DFT results

We ran PBEsol on N3PdW2 in P-6m2, No. 187 and found that its shear modulus is 131 GPa and its Young's modulus is 346 GPa.